| Crystal | Space group | System | Theory | Remark | Result |
|---|---|---|---|---|---|
| the reaction Ru(C2H5)Cp(CO)* → Ru(C2H5)(CO)* + (Cp)* on Ru(10-11) | - | - | harmonic transition-state theory on r2SCAN+rVV10//rev-vdW-DF2 | the same calculation in rev-vdW-DF2 missed its lab check on barriers; a bond is so stretched that an adsorbate may be little more than its pieces; only an estimate, as no saddle converged | log10 of the forward rate constant in s⁻¹ at 200 °C 11.5; log10 of the forward rate constant in s⁻¹ at 300 °C 11.7; log10 of the forward rate constant in s⁻¹ at 400 °C 11.8 |
| SiH2I2* → SiH2I* + I* on a RuSi(110) slab (CsCl type, Ru/Si-terminated) with a preadsorbed F coverage of 12.3 nm⁻² | - | 0.97 nm² cell | optB88-vdW//rev-vdW-DF2 | the same calculation in rev-vdW-DF2 missed its lab check on clean surfaces' barriers; the layer has a lower arrangement that the search missed; the surface itself rearranges; counts from the reactant's rearranged layer; the top may be too high, as its layer is in a higher form than the reactant's; may include a further rebuilding of the surface; only an estimate, as no saddle converged; further bonds break past the saddle | apparent activation energy relative to the gas-phase reactant 0.78 eV |
| Si(100)-(2×1), with one I on each dimer atom | - | etch step (*Si)2(*SiI)SiI + HF(g) → (*Si)2SiIF + *SiHI (HF breaking the Si-Si dimer bond), 1.18 nm² cell | HSE06-D3(BJ)//r2SCAN+rVV10 | r2SCAN+rVV10 missed its lab check on barriers; a higher saddle may lie on the way; a lower path may exist; includes the strain of a crowded layer | intrinsic activation barrier (referenced to the adsorbed reactants) 2.53 eV; ΔE‡ measured from the separated reactants 2.32 eV; reverse barrier height 1.99 eV |
| reaction Cu(dmap)2* → Cu(dmap)* + dmap* on Al/Cu-terminated θ-CuAl2(101) | - | dmap: 1-dimethylamino-2-propoxide | harmonic transition-state theory on optB88-vdW//rev-vdW-DF2 | the same calculation in rev-vdW-DF2 missed its lab check on barriers; a bond is so stretched that an adsorbate may be little more than its pieces; it probably has a faster way to split | log10 of the forward rate constant in s⁻¹ at 200 °C 9.9; log10 of the forward rate constant in s⁻¹ at 300 °C 10.3; log10 of the forward rate constant in s⁻¹ at 400 °C 10.6 |
| a-In-Ga-O (cation ratio In:Ga = 2:1) | - | O atom (bonded to 3 In; 2.71 Å from the defect) at an O vacancy (charge +2; the missing O was bonded to 3 In; nearest metals In at 2.2 Å, In at 2.3 Å, In at 2.5 Å, In at 3.4 Å and In at 3.4 Å) | HSE06 on r2SCAN geometries | such values missed their lab check; a learned potential made the glass | ¹⁷O C_Q 6.97 MHz |
| the aqueous cleavage of the Si-Br bond of Si(SiH3)3-Br (a cluster model of silicon after a halogen's etch) by OH⁻ | - | 2 further explicit waters, etchant at 1 mol/L, direct path with no adduct | LC-ωPBE-D3(BJ)/SMD//B3LYP-D4 | this method missed its lab check; rough, as its top isn't a saddle | largest free energy barrier at 25 °C measured from the reactants or any preceding minimum 37.8 kJ/mol; lg(k/s⁻¹) per bond from Eyring theory at 25 °C and c(etchant) = 1 mol/L 6.2 |
| zircon (ZrSiO4) | - | manganese dopant on a silicon site, in the growth that favours it most, with chemical potentials relative to the elements of -4 eV for Mn and -7.11 eV for Si | r2SCAN with HSE06 band edges | not checked against measurements | formation energy in the +2 charge state with the Fermi level at the valence band maximum -1.58 eV; formation energy in the +1 charge state with the Fermi level at the valence band maximum -0.85 eV; formation energy in the 0 charge state with the Fermi level at the valence band maximum 1.43 eV; formation energy in the -1 charge state with the Fermi level at the valence band maximum 4.77 eV; formation energy in the -2 charge state with the Fermi level at the valence band maximum 9.37 eV; formation energy ΔE_f with the Fermi level at the center of the bandgap 1.43 eV |
| aqueous TaO(OH)2-OTaO(OH)2 + F⁻ reaction (Ta–O cleavage, Ta2O5 cluster model) | - | 4 further explicit waters, etchant at 1 mol/L, a path on which the metal first binds the new group | ωB97M-V/C-PCM//B3LYP-D4 | this method missed its lab check; the change with temperature is unreliable; the metal has fewer neighbors than in many solids, so may react far more easily than its film; the metal may hold too few waters; ωB97M-V's barriers on metals are below measured ones; forms with a further bridge, which can be much lower, were left out | lg(k/s⁻¹) per bond from Eyring theory at 80 °C and c(etchant) = 1 mol/L 2.2 |
| BCl2⁻ + NC4H8 channel of dissociative attachment to BCl2(NC4H8) in the gas phase | - | ligand: pyrrolidino | ωB97M-V//ωB97X-D3(BJ) | not checked against measurements | thermodynamic threshold (T = 0 K) 4.04 eV |
| a-In-Ga-O (cation ratio In:Ga = 1:2) | - | O atom (bonded to 2 In and 1 Ga; to 1 In and 2 Ga without the defect; 3.31 Å from the defect) at an O vacancy (charge +2; the missing O was bonded to 3 In and 1 Ga; nearest metals Ga at 2.3 Å, In at 2.3 Å, In at 2.4 Å, In at 2.7 Å and Ga at 2.9 Å) | LAK on r2SCAN geometries | such values missed their lab check; a learned potential made the glass | ¹⁷O C_Q 2.73 MHz |
| Al2SbAs | #115 | silicon dopant on an aluminum site, an ordered alloy | DD-RSH-CAM + a hydrogenic model with r2SCAN's band mass | spin-orbit coupling matters here, and is left out; this method missed its lab check | E(0/+1) - E_VBM 1.40 eV; E_CBM - E(0/+1) 0.02 eV |
| alpha-alumina | #167 | zinc dopant on an aluminum site complexed with the aluminum vacancy, charge -2, spin 1, about C1 symmetry | PBEsol on HSE06 geometries | - | total spin population on the Al atoms -0.01 electrons; total spin population on the O atoms 1.95 electrons; total spin population on the Zn atoms 0.06 electrons |
| reaction H2O* + O* → 2 OH* on Al/Rh-terminated RhAl(110) precovered with 8.9 O per nm² | - | 1.01 nm² cell | harmonic transition-state theory on rev-vdW-DF2 | this method missed its lab check on clean surfaces' barriers; the surface itself rearranges; the layer rearranges into a higher form than its reference, and a lower one may exist; may include a further rebuilding of the surface | log₁₀(k_1/s⁻¹), forward step, per site with θ = 1 for each adsorbed reactant, T = 200 °C 10.9; log₁₀(k_1/s⁻¹), forward step, per site with θ = 1 for each adsorbed reactant, T = 300 °C 11.2; log₁₀(k_1/s⁻¹), forward step, per site with θ = 1 for each adsorbed reactant, T = 400 °C 11.5; log10 of the reverse rate coefficient in s⁻¹ per surface site at 300 °C, for unit coverages of the reacting species 4.7 |
| gaseous MnCp(CO)(NH3)⁻ | - | quartet, in loosely held pieces, anion of: ammine(carbonyl)(cyclopentadienyl)manganese | ωB97X-D3(BJ) | - | zero-point energy correction 3.416 eV |
| gaseous LaCl3(PMe3) | - | name: trichloro(trimethylphosphine)lanthanum | ωB97M-V//ωB97X-D3(BJ) | - | proportion of La 5d character in the extra electron's orbital in the optimised anion structure 52 %; proportion of La 6s character in the extra electron's orbital in the optimised anion structure 27 %; added-electron orbital character not attributable to occupied free-atom shells (geometry-optimized anion) 13 %; root-mean-square (RMS) radius of the orbital occupied by the extra electron in the geometry-optimized anion 2.4 Å |
| CdTe | F-43m | in uniaxial strain normal to (110), lateral lattice held | r²SCAN | - | ΔV/V_0 at 1.2% tensile strain 1.2 %; ΔV/V_0 at 3% tensile strain 3.0 %; ΔV/V_0 at 6% tensile strain 6.0 %; ΔV/V_0 at 9% tensile strain 9.0 %; ΔV/V_0 at 12% tensile strain 12.0 %; ΔV/V_0 at 15% tensile strain 15.0 % |
| a-Si:H (10% H, H12Si108 cell) | - | reaction Si-H + H2S → Si-SH + H2 of one molecule with one Si-H bond, at one 1.5 Å bond picked for a low product, with the attacked Si bonded to 1 H and 3 Si, and the leaving H to 1 Si | r2SCAN+rVV10 | this method missed its lab check on reaction energies; a learned potential made the glass; some cells of the glass have a lower form | E(reacted glass) + E(gas-phase by-product) − E(pristine glass) − E(gas-phase reactant) -0.67 eV |
| Al3Ti (titanium trialuminide) | #139 | substrate-free layer, 2.28 nm thick, parallel to the (112) plane, D022 structure, 10 atomic layers, 300 K, current along [1-10] | RPBE on rescaled r2SCAN geometries | not checked against measurements; functionals differ widely on its moments | width-normalized ballistic conductance 8.88 G₀/nm; area-normalized ballistic conductance 0.297 ×10¹⁵ S/m²; specific ballistic conductance (G/A) divided by its bulk value 0.621; ratio of electrical conductivity to that of the bulk for a common constant relaxation time 0.360 |
| α-cristobalite SiO2(101) with 4.9 single silanols per nm² | - | band of the O-H stretch of OH bonded to Hf (the higher in wavenumber of 2 such; one mode per cell) at the reacting site after the step O-HfCl2(OH)* + H2O → O-HfCl(OH)2* + HCl (earlier: HfCl4 binds at O-H and loses Cl as HCl, then H2O replaces the grafted group's Cl with OH, releasing HCl), 1.6 nm² cell | r2SCAN+rVV10 | such values missed their lab check in r2SCAN+rVV10; the product may have lower forms | harmonic vibrational frequency 3939 1/cm; anharmonic wavenumber estimated from a Morse potential 3755 1/cm; harmonic wavenumber with deuterium substituted for hydrogen 2873 1/cm |
| a-Ga-Zn-O (cation ratio Ga:Zn = 2:1) | - | Ga atom (bonded to 5 O; 3.60 Å from the defect) at an O vacancy with one H 2.0 Å away (charge -1; as H on metal; the missing O was bonded to 2 Ga and 2 Zn; the metals nearest to the vacant site are Ga at 1.5 Å, Zn at 1.6 Å, Ga at 2.0 Å, Zn at 2.7 Å and Zn at 2.8 Å) | LAK on r2SCAN geometries | such values missed their lab check; a learned potential made the glass; metals trap two of the electrons | ⁷¹Ga quadrupole coupling C_Q (eQV_zz/h) -6.7 MHz |
| SnF4(s) | I4/mmm | etch reaction SnF4(s) + 2 CH3CN(g) → SnF4(CH3CN)2(g) | ωB97M-V//r2SCAN+rVV10 | only r2SCAN+rVV10 has a lab check's verdict | net reaction energy per atom removed 0.65 eV |
| single adatom of Al at a step of type A (square microfacet) on Rh(111) | - | - | transition-state theory on r2SCAN+rVV10 with PBEsol's prefactor | this method missed its lab check on barriers; the slab's magnetism may be an artefact | on-terrace surface-diffusion hopping rate per path at 25 °C 1.4e+09 s⁻¹; on-terrace surface-diffusion hopping rate per path at 100 °C 7.1e+09 s⁻¹; on-terrace surface-diffusion hopping rate per path at 250 °C 4.4e+10 s⁻¹; on-terrace surface-diffusion hopping rate per path at 400 °C 1.2e+11 s⁻¹ |
| a bilayer of ZrSSe (Se-Zr-S from the bottom) on PtSe2 in AbC BaC stacking | - | sites lettered from the bottom, anions in capitals, strained to a common lattice | rev-vdW-DF2 with spin-orbit coupling | not checked against measurements | energy of the top of the valence band measured from the vacuum level on the upper side, at 0.21 of the distance from Γ to K -5.632 eV; fraction of the VBM state localized on layer 1 from the bottom 84 %; fraction of the VBM state localized on layer 2 from the bottom 16 %; M-valley conduction band edge E_c relative to the vacuum level on the upper side -5.358 eV; contribution of layer 1 from the bottom to the conduction band minimum 1 %; contribution of layer 2 from the bottom to the conduction band minimum 99 % |
| bilayer of GaSe-type Ga2SSe (Se-Ga-Ga-S from the bottom) on SnS2 sliding from AbC AbbA to AbC BccB stacking | - | sites lettered from the bottom, anions in capitals, strained to a common lattice | DFT-LDA | not checked against measurements; the LDA lacks long-range dispersion | interlayer binding energy (in AbC AbbA stacking) 9.93 meV/Å² |